Calculated properties

| Compound | Case | Functional | Remark | Result |
|---|---|---|---|---|
| bare Cu(111) | Si atom (bonded to 3 N and C) of intact adsorbed SiMe(NMe2)3, coverage 1.14 per nm² | r2SCAN ΔSCF on r2SCAN+rVV10 geometries | not checked against measurements | initial-state part of the Si 2p3/2 shift (relative to Si bonded to 3 N and C in gaseous SiMe(NMe2)3, after adding the adsorbate-free surface's work function) 2.55 eV |
| bare hexagonal La2O3(0001) | Si atom (in H2ISi; bonded to 2 H and I, and to O of the surface) of reacted SiH2I2 (split into H2ISi (on La and O) and I (on La)), coverage 0.83 per nm² | r2SCAN ΔSCF on r2SCAN+rVV10 geometries | not checked against measurements; other products may be lower | initial-state part of the Si 2p3/2 shift (relative to Si bonded to 2 H and 2 I in gaseous SiH2I2) -0.92 eV |